RPBE predicts that a single W adatom on bare WC(0001), ending in W (remark: the same calculation in r2SCAN+rVV10 missed its lab check on barriers) has an E_a for hopping along the fast-diffusion direction of 0.516 eV.

LAK + Landauer transport gives zinc at the Σ7 twist grain boundary on the (0001) plane of hcp ruthenium (occupying Ru lattice sites, 2.26 solutes per nm²) (remark: the same calculation in r2SCAN missed its lab check on pure metals' clean boundaries; the solute changed the boundary's structure; may not be converged) a solute contribution to the specific grain boundary resistance of 0.229 fΩ m², a Sharvin-corrected specific resistance of 0.862 fΩ m², an average reflection probability R of 59.4 % and a conductance per area from the Landauer formula of 0.6885 ×10¹⁵ S/m².

r2SCAN+rVV10//rev-vdW-DF2 predicts that the surface reaction SiF(CH3)3_ads → SiF(CH3)2_ads + CH3_ads over Pt(111) (remark: not checked against measurements) has a reaction energy relative to isolated adsorbed species, without coadsorbate interactions of -1.22 eV.

r2SCAN on HSE06 geometries gives a substitutional O atom paired with a substitutional O atom in C (Fd-3m) (charge -1, spin 1/2, about Cs symmetry, nucleus: C with 4 C at 1.49 to 1.55 Å, 1.49 Å from the atom with the most spin) (remark: in a test radical the isotropic part was over 25% off the all-electron value) an A_iso(¹³C) of -22.9 MHz and a dipolar ¹³C hyperfine coupling constant T (A∥ = a_iso + 2T) of 0.93 MHz.

r2SCAN+rVV10 predicts that the reaction Ge-Se + HCl → Ge-Cl + H-Se of one molecule with one Ge-Se bond in GeSe (amorphous) (one typical site, bond length 2.4 Å, attacked Ge bound to 2 Se and 2 Ge, leaving Se bound to 2 Ge with a bond angle of 96°) (remark: a learned potential made the glass; the attacked bond doesn't fully break) has a ΔZPE of reaction (vs. free molecule + bare glass) of 0.05 eV.

HSE06 on r2SCAN geometries gives a Zn atom (bonded to 4 O; 3.30 Å from the defect) at an O vacancy holding one H (charge +1; as H on metal; the missing O was bonded to 2 Ga and 1 Zn; nearest metals Ga at 2.1 Å, Zn at 2.3 Å, Ga at 2.4 Å, Ga at 3.0 Å and Zn at 3.2 Å) in amorphous Ga-Zn oxide (Ga:Zn = 1:2) (remark: such values missed their lab check; a learned potential made the glass; includes a lasting rearrangement of the glass; the sign means little, as η is near 1) a ⁶⁷Zn NMR quadrupolar coupling parameter C_Q of 18.3 MHz.

optB88-vdW on rev-vdW-DF2 geometries predicts that an ordered monolayer of the carboxylic acid C12H24O3 (R-COOH → RCOO* + ½ H2, R = 11-hydroxyundecyl) on pristine Ni(111) (5.5 × 10¹⁴ molecules/cm², 2 per cell) (remark: not checked against measurements) has a grafting energy per molecule from the vapour onto the ungrafted surface (favourable when negative) of -2.30 eV.

DD-PBE0 + transition-state theory with r2SCAN prefactors gives O-site vacancy in amorphous quaternary In–Ga–Zn–O, In:Ga:Zn = 3:2:1 (remark: a learned potential made the glass; not checked against measurements) a σ(E_a) of the defect diffusivity across samples, q = +2, T = 100–400 °C of 0.24 eV.

r2SCAN+rVV10 predicts that a single S adatom on Rh(111) (remark: not checked against measurements; the slab's magnetism may be an artefact) has an adatom adsorption energy E_ads (gas-phase atom as zero, negative if bound) of -5.705 eV.

PBEsol + Landauer transport predicts that Mg-decorated Σ7 twist boundary on (111) in face-centered cubic Cu (occupying Cu lattice sites, 2.58 solutes per nm²) (remark: the same calculation in r2SCAN missed its lab check on pure metals' clean boundaries; the solute changed the boundary's structure; may not be converged) has a solute contribution to the specific grain boundary resistance of 0.006 fΩ m², a Sharvin-corrected specific resistance of 0.112 fΩ m², an average reflection probability R of 11.1 % and a conductance per area from the Landauer formula of 0.9915 ×10¹⁵ S/m².

LAK on r2SCAN geometries gives a Ga atom (bonded to 4 O; 3.41 Å from the defect) at an O vacancy holding one H (charge +1; as H on metal; the missing O was bonded to 3 Ga; nearest metals Ga at 1.7 Å, Ga at 2.1 Å, Ga at 2.2 Å, Ga at 3.4 Å and Ga at 3.6 Å) in In-Ga-O in the amorphous phase (In:Ga at. ratio 1:5) (remark: such values missed their lab check; a learned potential made the glass; the structure isn't a minimum in HSE06) a ⁷¹Ga quadrupole coupling C_Q (eQV_zz/h) of 21.2 MHz.

HSE06 on r2SCAN geometries gives Pb-substituted In2O3 (Ia-3, 6.25% of the In sublattice, dopant concentration 1.9×10²¹ cm⁻³) (charge-neutral periodic doping, site bonded to 6 oxygen atoms, cell fixed to the undoped r2SCAN lattice, dopant site symmetry 2, no spin-orbit interaction) (remark: not checked against measurements; another form is close in energy, and other methods may prefer it; unreliable, as the coarse k-mesh may polarize the carriers falsely; its carriers are neither clearly free nor bound) a total magnetic moment per dopant of 1 μ_B, a Pb magnetic moment of 0.31 μ_B and a magnetic moment on the atoms neighboring Pb of 0.49 μ_B.

LC-ωPBE-D3(BJ)/SMD//B3LYP-D4 gives the aqueous cleavage of the B-O bond of B(OH)2-OSi(OH)3 (a cluster model of borosilicate glass) by H3PO4 (6 further explicit waters, etchant at 1 mol/L, associative path) (remark: this method missed its lab check) an overall free-energy barrier ΔG‡ (25 °C, largest climb from the reactants or any earlier minimum) of 58.7 kJ mol⁻¹ and a log10 of the reaction rate per bond in 1/s from the Eyring equation at 25 °C with 1 M etchant of 2.5.

ωB97M-V/SMD//B3LYP-D4 predicts that the aqueous hydrolysis of the Si–H bond of Si(OSiH3)(SiH3)2–H with the help of H3PO4 (Si native oxide model cluster) (3 extra explicit H2O, [etchant] = 1 M, associative pathway) (remark: this method missed its lab check) has a relative electronic energy of the pre-reactive complex (separated reactants set to zero) of -35.5 kJ mol⁻¹, an E_el(TS1, Si-O formation) − E_el(separated reactants) of 28.6 kJ mol⁻¹, an electronic energy of the first intermediate (adduct) relative to the separated reactants of 19.4 kJ mol⁻¹, a ΔE(TS2, 2 H transfers) relative to separated reactants of 36.8 kJ mol⁻¹, a relative electronic energy of the second intermediate (adduct, separated reactants set to zero) of 36.4 kJ mol⁻¹ and an electronic energy of the third transition state relative to the separated reactants (Si-H breaks and 2 H transfers) of 52.0 kJ/mol.

r2SCAN ΔSCF predicts that a Ga atom (neighbours O at 1.88, 1.89, 1.91, 1.92 and 2.15 Å; nearest metal Ga at 2.96 Å) in In-Ga-O in the amorphous phase (In:Ga at. ratio 2:1) (quenched structure 7, no defects) (remark: not checked against measurements; a learned potential made the glass) has a Ga 2p BE shift vs. mean Ga BE of the defect-free film of -0.44 eV.

PBEsol on HSE06 geometries predicts that a La substitutional on Zr paired with an Y substitutional on Hf in ordered Hf0.5Zr0.5O2 (Pc) (polar orthorhombic phase, Hf and Zr in alternate (001) planes, charge -1, spin 1/2, about C1 symmetry, nucleus: Zr with 7 O at 2.03 to 2.31 Å, 2.13 Å from the atom with the most spin) (remark: this charge is never the stable one; the sign means little, as η is near 1) has a ⁹¹Zr quadrupole coupling constant C_Q of 33.7 MHz.

r2SCAN+rVV10//rev-vdW-DF2 gives HCOOH* → HCO* + OH* on (CH3)3CN-precovered Mo(321) (3.0 (CH3)3CN/nm²) (A = 1.67 nm²) (remark: the same calculation in rev-vdW-DF2 missed its lab check on clean surfaces' barriers; the layer has a lower arrangement that the search missed; counts from the reactant's rearranged layer; the top may be too high, as its layer is in a higher form than the reactant's; the search may have missed a lower arrangement of the layer; the clean surface's cell may differ in width) a ΔΔE_TS (covered − clean, each vs. gas phase) of 0.52 eV.

HSE06 + one-dimensional multiphonon theory predicts that a vacant Al site in zinc-blende AlAs (overall spin moment 3 μB when the defect charge is 0, 2 μB when it is -1) (remark: the spin is unsure; the carrier changes its orbital on the way; from an extrapolated curve; other routes probably dominate; such values missed their lab check badly, and real capture can be far faster) has a direct nonradiative multiphonon hole capture cross section at T = 300 K, initial charge state -1 of 4.4e-17 cm², a direct nonradiative multiphonon hole capture cross section at T = 150 K, initial charge state -1 of 1.8e-18 cm², a direct nonradiative multiphonon hole capture cross section at T = 450 K, initial charge state -1 of 2.9e-16 cm², a hole capture coefficient C_p at 300 K by direct multiphonon capture, initial charge state -1 of 5.3e-10 cm³/s and an E_a(σ_p) near 300 K, q = -1 before capture of 0.13 eV.

dielectric-dependent range-separated hybrid r2SCAN gives a freestanding 2H-phase WSe2 monolayer with one W atom replaced by Mo under 2% in-plane biaxial compression (remark: a charge is only barely stable; such values missed their lab check) an acceptor ionization energy (0/1-) of 2.63 eV, a charge-state transition level (0/1-) under the CBM of 0.04 eV and an ε(0/-1) − E_vac of -3.07 eV.

DFT (r2SCAN) predicts that (Ga, La)-codoped w-AlN with Ga on 8.33% and La on 8.33% of cation sites (zero stress, one Al40Ga4La4N48 SQS supercell, coherent switching path through the planar layered-hexagonal structure) (remark: not checked against measurements) has a polarization switching barrier of 309.9 meV per formula unit, a total energy change on polarization reversal with the dopant configuration frozen of 4.4 meV per formula unit and a P_sp (half the switching charge along c) of 127.5 μC/cm2.

DFT (r2SCAN) gives an In atom (bonded to 6 O; 3.87 Å from the defect) at interstitial H (charge -1; as H on metal; nearest metals Zn at 1.6 Å, Zn at 1.8 Å, Zn at 2.2 Å, Zn at 3.3 Å and Zn at 3.3 Å) in In-Zn-O in the amorphous phase (In:Zn at. ratio 1:5) (remark: not checked against measurements; a learned potential made the glass; usually not the lowest form at this charge; includes a lasting rearrangement of the glass; without the cell's charged background, about 0.2 eV higher per unit of positive charge; with the core hole its sign may differ) a ΔE_B(In 1s, initial state) with respect to the pristine-film In average of -0.54 eV and a defect-induced initial-state shift in the In 1s binding energy of the same atom of 0.00 eV.

RPBE on r2SCAN geometries gives Be diffusion by exchange with a vacancy in Ta2C (tantalum carbide) (P-3m1) (replacing tantalum, with a tantalum-site vacancy as its partner) (remark: not checked against measurements) a vacancy–solute binding energy, positive for attraction of 1.01 eV.

ωB97M-V/SMD//B3LYP-D4 with no outer waters gives the aqueous conversion of [Bi(C6H4O2)(OH)(H2O)2] (roughly square pyramidal, singlet, ligand bound by 2 phenolic O) to [Bi(C6H4O2)(OH)] (trigonal pyramidal, singlet, ligand bound by 2 phenolic O) (balanced by liquid water; ligand, in any protonation state: catecholate) (remark: not checked against measurements) a standard ΔG at 25 °C of -5.3 kJ mol⁻¹.

RPBE ΔSCF on r2SCAN+rVV10 geometries predicts that a C atom (in C9H24N3Ti; bonded to 3 H and N; C-N 1.44 Å) of reacted Ti(NEtMe)4 (split into C9H24N3Ti (on Si and Ti) and C3H8N (on Ti)) on clean C54-TiSi2(001) (at a coverage of 0.64/nm²) (remark: not checked against measurements; the thin slab distorts; the surface is metastable, as it has a lower form; other products may be lower) has a core-level C 1s binding-energy shift (relative to C bonded to 3 H and N in gaseous Ti(NEtMe)4, a mean over 4 such atoms, after adding the adsorbate-free surface's work function) of -1.26 eV.

HSE06 ΔSCF predicts that an O atom (bonded to 1 Al at 1.87 Å, 1 Zn at 1.93 Å and 1 In at 2.11 Å; 2.1 Å from the defect's centre; 0.6 Å into the amorphous In3GaZn2O8 from the interface) at an In vacancy with added H (charge +1; spin moment 1 μB; 1.6 Å into the amorphous In3GaZn2O8 from the interface) in a stack of amorphous In3GaZn2O8 capped with amorphous Al2O3 (remark: atoms' shifts narrowly missed their lab check; one small model of the interface; the mean of any spin-split line; the passivant doesn't stay bonded at the defect) has a ΔE_B(O 1s) referenced to the average line position inside the a-In3GaZn2O8 layer without the defect of -0.67 eV.

RPBE//rev-vdW-DF2 gives the reaction Al(C2H5)Cl2* → AlCl2* + C2H5* on Al/Cu-terminated θ-CuAl2(101) an activation barrier relative to the adsorbed reactant of 0.86 eV and an energy of the activated complex relative to the reactant in the gas phase of 0.32 eV.

DFT (r2SCAN) gives a Ga atom (neighbours O at 1.81, 1.84, 1.86 and 1.90 Å; nearest metal Zn at 3.01 Å) in amorphous In-Ga-Zn oxide (In:Ga:Zn = 1:3:6) (defect-free, quenched sample 7) (remark: not checked against measurements; a learned potential made the glass) a ΔE_B(Ga 1s, initial state) with respect to the pristine-film Ga average of 0.06 eV.

r2SCAN+rVV10 gives the VN/Al0.86Sc0.14N/VN stack in short circuit ((0001)-oriented wurtzite film, V-terminated (111) electrodes) (VN in the rock-salt structure constrained to the film's in-plane cell, ordered alloy 8 cationic layers thick with minority cations along zigzag chains, one domain, sharp interfaces, polarization directed away from the electrode next to the first layer) (remark: not checked against measurements) a mean QTAIM charge of the cations in cation plane 7 of 2.32 e and a mean QTAIM charge of the cations in cation plane 8 of 1.91 e.

DFT (r2SCAN) gives a Bi substitutional on La in hexagonal La2O3 (P-3m1) (overall spin moment 1 μB when the defect charge is +1, 0 μB when it is 0) (remark: one charge is never the lowest (negative U); such energies were too low in their lab check) a vertical luminescence energy for conduction-band electron capture, initial defect charge +1 of 3.15 eV.

rev-vdW-DF2 predicts that a parallel bilayer of MoGe2N4 in AbBcBbA AbBcBbA stacking (registry given bottom first, anions in caps) (remark: not checked against measurements) has a relative stacking energy (reference: AbBcBbA BcCaCcB) of 64.76 meV per unit cell and a d_int (distance between the layers' facing atomic planes) of 3.457 Å.

rev-vdW-DF2 predicts that the band of the O-H stretch of hydrogen-bonded OH bonded to two Al (the lower in wavenumber of 2 such; one mode per cell) at the reacting site before the step O-H* + O-HfCl3* → (O)2HfCl2* + HCl (earlier: HfCl4 binds at O-H and loses Cl as HCl) on hydroxylated α-Al2O3(0001) surface with 15.3 bridging OH groups per nm² (simulation cell of 1.4 nm²) (remark: such values missed their lab check in r2SCAN+rVV10) has a harmonic normal-mode frequency of 3447 cm-1.

TASK on r2SCAN geometries predicts that ZnTe (space group F-43m) doped with Cl to 1.1×10²¹ cm⁻³ (6.25% substitution of Te) (without spin-orbit coupling, r2SCAN+rVV10 cell size and shape kept as before doping, periodically spaced neutral dopants) (remark: not checked against measurements) has a ΔE_C on doping, lowest sublevel of the split edge of -0.402 eV, a spectral weight (split conduction band edge, lowest level) of 83 %, a ΔE of the second-lowest split CBM level (doped minus undoped) of 0.752 eV and an unfolded spectral weight of the second-lowest component of the split conduction band minimum of 11 %.